Simulation summary

Calculations on B2 TaRu (space group Pm-3m, cubic) with r²SCAN yield a reflectance (450 nm) of 54 %, a reflectance (550 nm) of 46 %, a reflectance (633 nm) of 41 % and a reflectance (650 nm) of 41 %.
With r2SCAN+rVV10, we obtain for Mg(NH<sub>3</sub>)<sub>2</sub>Cl<sub>2</sub> (space group Imma, orthorhombic) a field gradient Vzz (Mg) of -3.20 ×10²¹ V/m², a field gradient's asymmetry (Mg) of 0.08, a quadrupole coupling size (Mg) of 15.4 MHz, a highest NQR line (Mg) of 4.61 MHz, a field gradient Vzz (N) of -6.39 ×10²¹ V/m² and a field gradient's asymmetry (N) of 0.01.
With r2SCAN+U, we obtain for TiSn<sub>2</sub>V<sub>3</sub>(PO<sub>4</sub>)<sub>6</sub> (space group P1, triclinic) an electrons per atom (filled shells, V 3d) of 3.0, a band centre from the valence band top (filled shells, V 3d) of -2.91 eV, an electrons per atom (filled shells, P 3p) of 1.0, a band centre from the valence band top (filled shells, P 3p) of -6.68 eV, an electrons per atom (filled shells, O 2p) of 5.0 and a band centre from the valence band top (filled shells, O 2p) of -4.46 eV.
Calculations on LaMg2Bi2 (space group P-3m1) with r2SCAN+rVV10 yield a shear modulus of 21.2 GPa, a Young's modulus of 55.4 GPa, a Poisson ratio of 0.31, a density of 6.60 g/cm³, a hydrostatic bulk modulus of 47.4 GPa and a universal anisotropy index of 1.0.
With r2SCAN shifted to the HSE06 gap, we obtain for BaHgBe<sub>2</sub>F<sub>8</sub> (space group C2/m, monoclinic) an onset of direct absorption at 1 per μm of 6.19 eV, a calculated onset above band gap of 0.55 eV, an onset of direct absorption at 10 per μm of 7.12 eV, a direct absorption at 589 nm of 0.00 per μm and an efficiency of an ideal solar cell 0.5 μm thick by direct absorption of 0.0 %.
With r2SCAN+rVV10, we obtain for Sr2Ca2Sb2O (space group I4/mmm) a mean Bader charge (Sr) of 1.42 e, a mean Bader charge (Ca) of 1.41 e, a mean Bader charge (Sb) of -2.06 e and a mean Bader charge (O) of -1.55 e.
With r2SCAN+rVV10, we obtain for LaZnBi<sub>2</sub> (space group I4/mmm, tetragonal) a states at the Fermi level of 0.40 per eV per atom.
With r²SCAN, we obtain for Li3As (space group P63/mmc) a shear modulus of 32.4 GPa, a Young's modulus of 75.2 GPa, a Poisson ratio of 0.16, a density of 2.49 g/cm³, a hydrostatic bulk modulus of 36.8 GPa and a universal anisotropy index of 0.47. As measured, it has a density of 2.42 g/cm³ (hexagonal, calculated density).
With r2SCAN+rVV10, we obtain for C<sub>14</sub>H<sub>26</sub>N<sub>4</sub>O<sub>10</sub> (space group P-1, triclinic) an energy of formation of -0.6 eV per atom.
Calculations on Ni5GaAs2 (space group Immm) with r²SCAN yield a width of hyperbolic range of 0.00 eV and a mean interband ε2 from 800 to 2500 nm of 44.
Calculations on Sr2CuRhO6 (space group I4/m) with HSE06 yield a calculated band gap of 0.0 eV.
Calculations on CsCrP<sub>2</sub>Se<sub>6</sub>S (space group C2, monoclinic) with r2SCAN+rVV10 yield an energy above hull of 4 meV/atom, a cohesive energy of 3.38 eV/atom and a density of 4.10 g/cm³.
Calculations on K<sub>2</sub>CrHf<sub>2</sub>Se<sub>6</sub> (space group C2/m, monoclinic) with HSE06 yield a calculated band gap of 1.3 eV.
Calculations on FeNi<sub>6</sub>Sb (space group P4/mmm, tetragonal) with r²SCAN yield a sizes of spin moments (with spin-orbit coupling, Fe) of 3.25 μB.
Calculations on CaLaMnTiO<sub>6</sub> (space group Pc, monoclinic) with r2SCAN+U yield a mean electron mass of 0.74 electron masses.
With r2SCAN+rVV10, we obtain for Zr<sub>2</sub>PI<sub>2</sub> (space group P-3m1, trigonal) an interband ε2 (3 eV) of 4.5 and an interband ε2 (5 eV) of 7.2.
With r2SCAN+rVV10, we obtain for WMo<sub>3</sub>Te<sub>2</sub>Se<sub>6</sub> (space group P3m1, trigonal) a mean electron mass of 0.78 electron masses.
Calculations on Pu(PO<sub>4</sub>)F (space group Pnma, orthorhombic) with r²SCAN yield an energy of formation of -3.1 eV per atom.
Calculations on Sr<sub>2</sub>Zn<sub>4</sub>Ga<sub>3</sub>Si (space group P-4m2, tetragonal) with r²SCAN yield a states at the Fermi level per eV per atom of its element (Sr 4d) of 0.38, a states at the Fermi level per eV per atom of its element (Zn 3d) of 0.016, a states at the Fermi level per eV per atom of its element (Ga 4s) of 0.066, a states at the Fermi level per eV per atom of its element (Ga 4p) of 0.51 and a states at the Fermi level per eV per atom of its element (Si 3p) of 0.49.
Calculations on Cs4B2S5 (space group Cm) with r2SCAN+rVV10 yield an electron mass (along b) of 0.66 m_e, an electron mass (at 16° from c) of 0.85 m_e and an electron mass (at 16° from the normal to the bc plane) of 1.0 m_e.
With r²SCAN, we obtain for Ti8Al3 (space group C2/m) a calculated band gap of 0.0 eV.
Calculations on Na2InUCl8 (space group P2/m) with r2SCAN+U shifted to the HSE06 gap yield a calculated onset above band gap of 0.16 eV, an onset of direct absorption at 10 per μm of 3.80 eV, a direct absorption at 589 nm of 0.66 per μm and an efficiency of an ideal solar cell 0.5 μm thick by direct absorption of 14.6 %.
With r²SCAN, we obtain for EuRu<sub>2</sub>Si<sub>2</sub> (space group I4/mmm, tetragonal) a site moments (Eu) of 6.72 μB.
Calculations on CaV2O5 (space group Pmmn) with HSE06 yield a sizes of the largest moments within atomic spheres (V) of 0.71 μB.
With r²SCAN, we obtain for Sr2Pt2Sn3 (space group C2/m) an elastic constant (C44) of 41.0 GPa, an elastic constant (C55) of 22.1 GPa, an elastic constant (C66) of 28.8 GPa, an elastic constant (C15) of 6.3 GPa, an elastic constant (C25) of -2.6 GPa and an elastic constant (C35) of 4.6 GPa.
Calculations on HfNb<sub>3</sub>Al<sub>2</sub>C<sub>2</sub> (space group P3m1, trigonal) with r²SCAN yield a field gradient Vzz (Hf) of 13.2 ×10²¹ V/m², a field gradient's asymmetry (Hf) of 0.00, a quadrupole coupling size (Hf) of 1076 MHz and a highest NQR line (Hf) of 231 MHz.
With r2SCAN+rVV10, we obtain for SrPdSb (space group P6<sub>3</sub>/mmc, hexagonal) a shear modulus of 24.1 GPa, a Young's modulus of 64.0 GPa, a Poisson ratio of 0.33, a density of 6.49 g/cm³, a hydrostatic bulk modulus of 56.3 GPa and a universal anisotropy index of 0.63.
Calculations on La<sub>2</sub>CoInBi (space group P4/mmm, tetragonal) with r2SCAN+rVV10 yield a quadrupole coupling size (Co) of 144 MHz, a highest NQR line (Co) of 30.9 MHz, a field gradient Vzz (In) of -45.1 ×10²¹ V/m², a field gradient's asymmetry (In) of 0.00, a quadrupole coupling size (In) of 842 MHz and a highest NQR line (In) of 140 MHz.
With r²SCAN, we obtain for Ti<sub>2</sub>Ir<sub>3</sub>In<sub>2</sub> (space group R-3m, rhombohedral) a permittivity at 633 nm (ε1) of 13 and a permittivity at 633 nm (ε2) of 17.
Calculations on AuInGa<sub>4</sub> (space group C2/m, monoclinic) with r²SCAN yield a states at Fermi level with spin-orbit coupling of 0.38 per eV per atom.
With r2SCAN+U, we obtain for Li<sub>4</sub>VCl<sub>6</sub>F (space group R3m, rhombohedral) an energy above hull of 47 meV/atom and a density of 2.00 g/cm³.
Calculations on Pu<sub>2</sub>AsO<sub>2</sub> (space group P-3m1, trigonal) with r²SCAN yield a nearest neighbours (Pu–O) of 2.34 Å and a nearest neighbours (Pu–As) of 2.96 Å.